Calculated properties

H interstitial in low-density amorphous InGaZnO4 (5.53 g/cm³), 168-atom sample no. 7, Fermi level at the conduction band minimum, against ½H2; HISS (remark: a learned potential made the glass; not checked against measurements); formation energy at the most stable site (charge +1): -0.80 eV; formation energy at the most stable site (charge -1, counting only the hydride at -1): -0.34 eV
interstitial H in a non-crystalline In-Ga-Zn mixed oxide (In:Ga:Zn = 1:1:2 by moles of metal), 162-atom sample no. 6, Fermi level at the conduction band minimum, against ½H2; DD-PBE0 (remark: a learned potential made the glass; not checked against measurements; includes a lasting rearrangement of the glass); formation energy at the most stable site (charge -1, as a hydroxyl beside two trapped electrons): -0.40 eV